Calculated properties

LiAgZn₂ [Fm-3m, No. 225]; N12; density of states within about 0.2 eV of the Fermi level 0.260 states/eV per atom; mean Fermi velocity 12.42 10⁵ m/s
Na2CaGeCl6 [R3], at 1 GPa; HSE06+BSE; binding energy of the lowest direct exciton 0.839 eV; energy of the lowest bright exciton 4.261 eV; refractive index at 589 nm with excitons 2.022
Cs₂Li₂SeTe [P4mm, No. 99]; vdW-DF-cx; calculated band gap 2.3 eV
Mo2Cr3Fe [R-3m], -3% uniaxial strain along [11-20]; PET-OMat-S (machine-learned potential); volume 13 Å³ per atom